First-principles data

AgCu3O2 (silver copper oxide) (space group Cmce); DFT-LDA; atomic volume: 13.3 Å3/atom
Y4Sc2InGaN8 (space group Cm); GGA-PBEsol; atomic volume: 12.8 Å3/atom